SiO2 on Si(001), model 4, Si dangling bond (backed by three Si, a model of the Pb1 centre) near the interface, Si side of interface 2, d = 0.8 Å by hybrid DFT (HSE06) (remark: one site in one model; one charge is only metastable; this method failed its lab check) → energy of the +1/0 charge transition level above the valence-band maximum of silicon -0.07 eV, (+1/0) charge transition level below the CBM of Si 1.19 eV, thermodynamic transition level ε(+1/0) relative to the valence band maximum of amorphous SiO2 3.87 eV, energy from the +1/0 transition level up to the amorphous SiO2 CBM 3.60 eV